DFT results

## HfTiRuPtSb2 [Cc]
HSE06 hybrid DFT results
calculated smallest valence-to-conduction band gap at the same k-point: 1.696 eV

## anti-ThCr2Si2-type Gd2BiO2
DFT (PBEsol) results
total magnetic moment per atom: 2.8 Bohr magnetons per atom

## Li2CaPbBr6 [R3]
DFT (PBEsol) results
remark: without LO-TO splitting
maximum zone-center phonon frequency (no LO-TO splitting): 250 1/cm

## CoPdAg2In [P3m1], ε_biax = +2.4% in the (0001) plane, all other strains zero
LDA (VWN) results
average DOS within approximately ±0.2 eV of the Fermi level: 1.388 states/eV per atom
spin polarization near E_F: -72.82 %
highest spin magnetic moment among all atomic sites: 1.834 μB